First-principles data

- ZnCd3SSeTe2 in Cm, #8: r2SCAN+D3(BJ) (remark: doubtful: it includes the strain energy of another functional's geometry) mixing enthalpy with respect to I-42m Cd4SSeTe2 and I-42m Zn4SSeTe2 3.547 meV per atom